Simulation summary

Q: What does r2SCAN meta-GGA give for a Pd interstitial defect (Pd_i) in paratellurite (tellurium dioxide)?
A: The minimum Pd–O interatomic distance in charge state +4 is 1.94 Å, the minimum Pd–O interatomic distance in charge state +3 is 1.96 Å, the minimum Pd–O interatomic distance in charge state +2 is 1.98 Å, the minimum Pd–O interatomic distance in charge state +1 is 2.06 Å and the minimum Pd–O interatomic distance in charge state 0 is 2.00 Å.

Q: What does HSE06 hybrid DFT give for interstitial Pd in α-quartz GeO2 (P3121)?
A: The minimum Pd–O interatomic distance in charge state +3 is 1.91 Å, the minimum Pd–O interatomic distance in charge state +2 is 2.07 Å, the minimum Pd–O interatomic distance in charge state +1 is 2.10 Å, the minimum Pd–O interatomic distance in charge state 0 is 2.03 Å and the minimum Pd–O interatomic distance in charge state -1 is 2.13 Å.